First-principles data

Q: What does PBEsol on HSE06 bands + SOC give for cubic aluminum phosphide (at 1.5 GPa)?
A: The electron mobility at 300 K (mean over directions) is 551.9 cm²/(V s) and the hole mobility at 300 K (mean over directions) is 97.99 cm²/(V s).
As measured, AlP (zincblende, F-43m) at ambient pressure has an electron mobility of 80 cm²/(V s) (300 K, high-purity).

Task: estimate the MACE-MPA-0 (machine-learned potential) result for TaV [Pm$\bar{3}$m].
Answer: formation energy 0.02 eV per atom

Task: estimate the SevenNet-0 (machine-learned potential) result for ZrRuPtSi$_{2}$ [I$\bar{4}$m2].
Answer: shear modulus (Hill average) 17.49 GPa, Young's modulus (Hill average) 50.86 GPa, elastic constant C11 217.0 GPa, elastic constant C12 140.6 GPa, elastic constant C13 174.9 GPa and elastic constant C33 299.8 GPa

Q: What does DFT (PBEsol) give for InAuPdSn [P3m1]?
A: The lowest optical phonon at the zone centre (negative if imaginary) is 83.61 cm⁻¹, the resistivity from phonons at 300 K (in the basal plane) is 10.21 μΩ cm, the resistivity from phonons at 300 K (along c) is 21.96 μΩ cm, the electron-phonon coupling constant λ is 0.586 and the electrons' mean free path at 300 K is 8.725 nm.